First-principles data

Mo₂AlC (R-3m), using the Ti₂AlC cell parameters
functional: HSE06
density of states within about 0.2 eV of the Fermi level: 0.913 states/eV per atom
mean Fermi velocity: 3.504 10⁵ m/s

Al4CO4 (Cmc21), -1% uniaxial strain along [010]
functional: r2SCAN
longest distance from C to its first shell of neighbours: 1.953 Å
mean transverse strain: 0.264 %

CaBiBO₄ (C2/m)
functional: r2SCAN
hole mass (harmonic mean over directions): 1.185 m_e

FeRhCoSi (F-43m), under uniaxial strain of +2% in the [001] direction
functional: MACE-MPA-0 (machine-learned potential)
remark: without LO-TO splitting
top optical phonon: 275 cm⁻¹